{"compound": "Ru₂TaTi", "space_group": "Fm-3m, No. 225", "system": "under 12 GPa", "method": "DFT (r2SCAN)", "lowest optical phonon at the zone centre (negative if imaginary) [cm⁻¹]": 181.6}